Simulation summary

formula & space group & system & theory & remark & result & lab value \\
\hline
HfW$_7$(211) slab & Im$\bar{3}$m & - & DFT (PBEsol) & - & surface energy 3.57 J m-2 & - \\
BiRe$_2$O$_6$ & C2/c & - & DFT (r2SCAN) & - & ρ 10.26 g cm⁻³; E$_{compound}$ − E$_{competing}$ phases -12 meV/atom; cohesive energy of the solid 5.44 eV atom⁻¹; total density of states (TDOS) at E$_F$ 0.25 per eV per atom & - \\
HgZn$_2$Be$_3$Te$_6$(130) slab & Pmc2$_1$ & - & DFT (r2SCAN) & - & surface energy 0.26 J m-2 & - \\
ScNbFeAl3 & P-3m1 & (10-10) surface & DFT (r2SCAN) & - & surface energy 1.66 J m-2 & - \\
LiMnPt$_2$ & I4/mmm & - & DFT (r2SCAN) & - & bulk modulus B 146 GPa & - \\
K$_{12}$Hg$_2$BiTe$_5$ & R$\bar{3}$m & - & r2SCAN+rVV10 & - & volume 41.5 Å3/atom & - \\
MnB$_{31}$N$_{32}$ & P$\bar{4}$3m & - & DFT (r2SCAN) & - & ρ 3.60 g cm⁻³; E$_{compound}$ − E$_{competing}$ phases 140 meV/atom; cohesive energy of the solid 6.66 eV atom⁻¹ & - \\
Er4WN4 & P4/nmm & (110) surface & DFT (r2SCAN) & - & surface energy 1.48 J m-2 & - \\
Be$_2$Si$_2$SbAs$_3$(211) slab & C2 & - & DFT (r2SCAN) & may be polar & surface energy 1.04 J m-2 & - \\
Ca2ZnSi2O7 & P-421m & - & DFT (r2SCAN) & - & ρ 3.42 g cm⁻³; E$_{compound}$ − E$_{competing}$ phases 8 meV/atom; cohesive energy of the solid 5.90 eV atom⁻¹ & density 3.4 g/cm³ (hardystonite, natural mineral, from specific gravity) \\
Pr$_2$Ru$_3$Ge$_5$ & P4/mnc & - & DFT (PBEsol) & - & bulk modulus B 144 GPa & - \\
Cs$_3$Ga$_2$AsSe$_3$ & Pnma & - & r2SCAN+rVV10 & - & enthalpy of formation -1.06 eV atom⁻¹ & - \\
Ni$_5$SnBi & Cmcm & - & DFT (r2SCAN) & - & enthalpy of formation 0.02 eV atom⁻¹ & - \\
ordered Ti$_3$In$_{0.5}$Ga$_{0.5}$(111) slab & Pm$\bar{3}$ & - & DFT (PBEsol) & - & surface energy 2.07 J m-2 & - \\
GeOF$_2$ & Pnma & - & hybrid DFT (HSE06) & - & computed E$_g$ 5.29 eV & - \\
Zr$_3$Si$_2$S & Pmmn & - & DFT (r2SCAN) & - & magnetic moment per atom 0.00 μB per atom & - \\
YScRu$_2$(311) slab & Fm$\bar{3}$m & - & DFT (r2SCAN) & on (311), C next to Ru and Y, H to Ru & dissociative adsorption barrier of gas-phase CH$_4$ (r2SCAN) 0.11 eV; CH$_4$ dissociation barrier relative to the adsorbed molecule at the r2SCAN level 0.29 eV; r2SCAN saddle-point energy for CH$_4$ dissociation 0.11 eV & - \\
CuGeO3 & C2/m & (001) surface & r2SCAN+U+rVV10 & - & surface energy 0.26 J m-2 & - \\
Ag3VS4 & I-42m & - & r2SCAN+rVV10 & - & magnetic moment per atom 0.00 μB per atom & - \\
Cs2HgSe2 & Pbam & - & r2SCAN+rVV10 & - & shear modulus 7 GPa; Young's modulus 18 GPa & - \\
CsPa$_3$O$_2$N$_4$ & P$\bar{3}$m1 & - & DFT (r2SCAN) & - & bulk modulus B 128 GPa & - \\
NbIr3Zn2 & R-3m & no spin & DFT (r2SCAN) & - & volume 14.6 Å3/atom & - \\
BaSr(O2)2 & C2/m & - & DFT (r2SCAN) & - & bulk modulus B 80 GPa & - \\
HoPt(110) slab & Cmcm & - & DFT (r2SCAN) & - & surface energy 1.44 J m-2 & - \\